DFT results

We ran r²SCAN on Sc5HfC4 (space group C2/m) and found that its largest atomic moment is 0.09 μB, its magnetisation is 0.08 T and its size of the spin polarisation at Fermi level is 33 %.
We ran r2SCAN+rVV10 with HSE06 band edges on InP(110) [F-43m] covered by Na3AgO2(110) [Ibam] and found that its valence offset (film less substrate) is -0.310 eV and its conduction offset (film less substrate) is 0.603 eV.
When the Ca2Si(001) [Pnma]/RbNdO2(10-14) [R-3m] interface is calculated with r2SCAN+rVV10, the work of separation is 0.739 J/m², the shortest distance across is 2.24 Å and the interface dipole is 1.34 eV.
We ran r2SCAN+rVV10 with HSE06 band edges on C2/c Y2SiO5(11-1) on Pnma Ca2Ge(001) and found that its valence offset (film less substrate) is -5.50 eV and its conduction offset (film less substrate) is 0.362 eV.